Within PBEsol on HSE06 geometries, a pair made of zinc on the aluminum site and yttrium on the aluminum site in AlN (charge +1, spin 1, about C1 symmetry, nucleus: Zn with 4 N at 1.93 to 2.19 Å, part of the defect, 1.96 Å from the atom with the most spin) is found to have a ⁶⁷Zn electric quadrupole coupling e²qQ/h of 30.5 MHz and an atomic spin population (Voronoi partitioning) of 0.097 electrons.
Li on Zn's site next to a vacancy of Zn in wurtzite ZnO [P63mc] (charge -1, spin 1, about C1 symmetry, nucleus: Zn with 4 O at 1.93 to 2.01 Å, 3.97 Å from the atom with the most spin) was studied in PBEsol on HSE06 geometries, where its ⁶⁷Zn electric quadrupole coupling e²qQ/h equals 7.96 MHz and its atomic spin population (Voronoi partitioning) equals 0.016 electrons.
A pair made of an interstitial fluorine atom and lithium on the zinc site in InGaZnO4 [P2/m] (Ga and Zn ordered in rows, charge -1, spin 1/2, about C1 symmetry, nucleus: Zn with 5 O at 1.97 to 2.12 Å, 2.12 Å from the atom with the most spin) was studied in PBEsol on HSE06 geometries, where its ⁶⁷Zn electric quadrupole coupling e²qQ/h equals 11.5 MHz and its atomic spin population (Voronoi partitioning) equals 0.012 electrons.
A pair made of zinc on the aluminum site and fluorine on the oxygen site in alpha-Al2O3 (charge +1, spin 1/2, about C1 symmetry, nucleus: Zn with 4 O at 1.88 to 2.17 Å, part of the defect, 2.4 Å from the atom with the most spin) was studied in DD-PBE0 on HSE06 geometries, where its ⁶⁷Zn electric quadrupole coupling e²qQ/h equals 38.0 MHz and its atomic spin population (Voronoi partitioning) equals 0.016 electrons.
A pair made of zinc on the indium site and hafnium on the indium site in bixbyite In2O3 (charge +1, spin 1/2, on the In site with 6 O at a mean 2.19 Å and the In site with 6 O at a mean 2.19 Å, about C1 symmetry, nucleus: Zn with 6 O at 2.06 to 2.31 Å, part of the defect, 2.08 Å from the atom with the most spin) was studied in DFT-HSE06 (remark: a lower, rearranged state exists), where its ⁶⁷Zn electric quadrupole coupling e²qQ/h equals 9.45 MHz, its η_EFG equals 0.79, its atomic spin population (Voronoi partitioning) equals 0.011 electrons, its s-projected spin magnetization within the atom's PAW sphere equals -0.013 electrons, its local p-channel spin population (PAW-sphere projection) equals -0.007 electrons and its d-projected spin magnetization within the atom's PAW sphere equals 0.033 electrons.
An interstitial zinc atom in zincblende SiGe (an ordered alloy, charge +1, spin 1/2, about Td symmetry, nucleus: Zn with 4 Si at 2.50 Å and 6 Ge at 2.83 Å, part of the defect and with the most spin) was studied in DFT-HSE06, where its ⁶⁷Zn electric quadrupole coupling e²qQ/h equals 0.00 MHz, its atomic spin population (Voronoi partitioning) equals 0.221 electrons, its s-projected spin magnetization within the atom's PAW sphere equals 0.174 electrons, its local p-channel spin population (PAW-sphere projection) equals 0.009 electrons and its d-projected spin magnetization within the atom's PAW sphere equals -0.004 electrons.